{"formula": "CoSi", "sg": "Pnma", "xc": "SevenNet-0 (machine-learned potential)", "frequency of the lowest Γ-point optical mode (negative values denote imaginary frequencies) [cm-1]": 119.0}
{"formula": "MgCdCu4O6", "sg": "Pmm2", "xc": "PBEsol", "frequency of the lowest Γ-point optical mode (negative values denote imaginary frequencies) [cm-1]": 75.89}
{"formula": "GeSi3O8", "sg": "Pmmm", "xc": "r2SCAN", "frequency of the lowest Γ-point optical mode (negative values denote imaginary frequencies) [cm-1]": 203.3, "mean phonon thermal conductivity κph at a temperature of 300 K [W/(m K)]": 50.06, "mean κ_lat of the monoisotopic crystal at room temperature [W/(m K)]": 51.95}
{"formula": "In3AlSbAs3", "sg": "R3m", "xc": "PBEsol", "frequency of the lowest Γ-point optical mode (negative values denote imaginary frequencies) [cm-1]": 34.00}